First-principles data

DFT (PBEsol) run on nickel tin antimonide (Ni3Sn2Sb2) (space group Cm, #8) finished: density of states within about 0.2 eV of the Fermi level = 0.413 states/eV per atom
rev-vdW-DF2 run on C5GeSi5Sn (space group P3m1, #156), -2.4% biaxial strain in the (0001) plane finished: lattice constant a = 3.016 Å, lattice constant c = 18.93 Å, density = 4.364 g/cm³, mean distance to the nearest neighbour = 1.941 Å, shortest distance from Ge to its first shell of neighbours = 2.505 Å, longest distance from Ge to its first shell of neighbours = 2.505 Å